At the HSE06 + spin-orbit coupling level, hole carriers in triclinic RuMo2Se4 (space group #2) shows a largest ratio of power factor to scattering time at room temperature of 4.2 ×10¹⁰ W/(m K² s), a largest ratio of power factor to scattering time at 600 K of 13 ×10¹⁰ W/(m K² s) and a largest ratio of power factor to scattering time at 900 K of 22 ×10¹⁰ W/(m K² s). At the r2SCAN+rVV10 level, tetragonal TaTe4 (tantalum tetratelluride) (space group #124) shows a dω_max/dP of 2.3 cm-1/GPa, a Grüneisen parameter of the highest-frequency mode of 0.55, a minimum of −∂ln ωi/∂ln V over modes with ωi ≥ 50 cm-1 of -0.6 and an incompressibility of 42 GPa. At the r2SCAN + spin-orbit coupling level, hole carriers in trigonal GaSiS3 (space group #162) shows a 300 K Seebeck coefficient when doped to 1e+18 carriers per cubic centimeter of 681 uV/K, a 300 K Seebeck coefficient when doped to 1e+19 carriers per cubic centimeter of 482 uV/K, a 300 K Seebeck coefficient when doped to 1e+20 carriers per cubic centimeter of 284 uV/K and a 300 K Seebeck coefficient when doped to 1e+21 carriers per cubic centimeter of 89 uV/K. According to HSE06 + spin-orbit coupling, n-type conduction in orthorhombic TaVO5 (space group #62) has a 900 K Seebeck coefficient when doped to 1e+18 carriers per cubic centimeter of -631 uV/K, a 900 K Seebeck coefficient when doped to 1e+19 carriers per cubic centimeter of -434 uV/K, a 900 K Seebeck coefficient when doped to 1e+20 carriers per cubic centimeter of -245 uV/K and a 900 K Seebeck coefficient when doped to 1e+21 carriers per cubic centimeter of -96 uV/K.